Computed values

## monoclinic HfS3 (001) covered by trigonal ThCu2P2 (0001)
r2SCAN+rVV10 results
work of separation (WoS): 0.539 J m⁻²
minimum interfacial distance: 2.46 Å
interface dipole Δ: 0.164 eV

## hexagonal WSe2 (0001) covered by orthorhombic PbCl2 (001)
r2SCAN+rVV10 results
work of separation (WoS): 0.280 J m⁻²
minimum interfacial distance: 3.39 Å
interface dipole Δ: 0.0534 eV

## orthorhombic SrCaSi (100) covered by orthorhombic Pd2B (010)
r2SCAN+rVV10 results
remark: this method failed a lab check: work of separation
work of separation (WoS): 2.16 J m⁻²

## GaGeO3 in P-31m
derived from HSE06 and from an estimate of the branch point (r2SCAN) results
E_BP − E_CBM (shifted): -1.121 eV

## hexagonal MoSe2 (0001) covered by perovskite KMgH3 (100)
r2SCAN+rVV10 results
work of separation (WoS): 0.225 J m⁻²
minimum interfacial distance: 3.18 Å
interface dipole Δ: -0.755 eV

## Y on SiGe (001)
r²SCAN results
interface energy: -2.07 J m⁻²

## monolayer GeSe on TaS2
r2SCAN+rVV10 with HSE06 band edges results
remark: this method failed a lab check: a barrier's change between two contacts, against spectra
Schottky barrier to the conduction band: 1.85 eV
Schottky barrier to the valence band: 0.0233 eV

## monoclinic SrGa4O7 (110) covered by hexagonal C (0001)
r2SCAN+rVV10 results
minimum interfacial distance: 2.85 Å
interface dipole Δ: -0.300 eV

## trigonal CaCd2P2 (0001) covered by hexagonal AlN (11-20)
r2SCAN+rVV10 results
work of separation (WoS): 1.14 J m⁻²
minimum interfacial distance: 2.24 Å
interface dipole Δ: 0.446 eV

## monoclinic HgCdO2 (100) covered by hexagonal Sm (0001)
r2SCAN+rVV10 results
minimum interfacial distance: 2.21 Å
interface dipole Δ: -1.21 eV

## interface of Si with Ge0.875Si0.125 on a (001) Si0.5Ge0.5 substrate
HSE06 + SOC results
CBO (second layer − the first layer): 0.641 eV
VBO (first layer − the second layer): -0.657 eV
computed bandgap of the first layer: 0.793 eV
computed bandgap of the second layer: 0.777 eV

## Ni (001) coating on MgAl2O4 (001)
r2SCAN+rVV10 with HSE06 band edges results
Schottky barrier to the conduction band: 3.31 eV

## P63/mmc Zn(0001) on P21/c La2Si2O7(001)
r2SCAN+rVV10 results
remark: this method failed a lab check: work of separation
work of separation (WoS): 0.661 J m⁻²

## BaAlGe in P-6m2
r2SCAN+rVV10, harmonic results
r2SCAN frequency of the lowest optical mode at Γ (negative values denote imaginary frequencies): 57 cm-1
frequency of the top phonon branch at Γ at the r2SCAN level, ignoring LO-TO splitting: 347 cm-1
lowest cell-doubling phonon frequency (r2SCAN, negative if imaginary): 32 cm-1
r2SCAN imaginary soft-mode frequency (most negative value, 0 if none): 0 cm-1
highest phonon frequency calculated with r2SCAN: 347 cm-1
first moment of the normalized r2SCAN phonon density of states: 148 cm-1

## rock-salt TbN (100) on top of cubic Ge (111), fit 2
r2SCAN+rVV10 with HSE06 band edges results
remark: 4f levels left out
VBO (film − the substrate): -0.590 eV
CBO (film − the substrate): -0.532 eV

## interface of AgNbO3 with K0.5Ag0.5Nb0.75Sb0.25O3 on a (001) AgNbO3 substrate
a dielectric-dependent hybrid + SOC results
remark: this method failed a lab check: barrier for electrons
CBO (second layer − the first layer): 0.0481 eV